Simulation summary

When the interface between AuCu and ZnO (10-10) is calculated with r2SCAN with HSE06 band edges (remark: this method failed its lab check), the electron barrier is 0.43 eV and the hole barrier is 2.07 eV. When InGaSb2 (112) [zincblende (110)] covered by LiO (10-12) is calculated with r2SCAN+rVV10 with HSE06 band edges, the valence offset (film less substrate) is -2.44 eV and the conduction offset (film less substrate) is 1.81 eV. We ran r2SCAN+rVV10 with HSE06 band edges on Bi2O2Te (101) covered by ZrSiO4 (100) and found that its valence offset (film less substrate) is -3.47 eV. When InGaAs2 (100) [zincblende (110)] covered by CuInTe2 (001) is calculated with r2SCAN+rVV10 with HSE06 band edges, the valence offset (film less substrate) is 0.14 eV and the conduction offset (film less substrate) is 0.42 eV.